Calculated properties

| compound | space group | functional | result |
|---|---|---|---|
| KIn3Cl6 | Pmc2_1 | r2SCAN+rVV10, from the Fermi surface | direction-averaged plasma frequency 2.53 eV |
| ZrMo8O26 | P-1 | r2SCAN | mass density 4.17 g/cc; decomposition energy (negative if stable) 40 meV/atom; cohesive energy (E_coh) 5.72 eV/atom |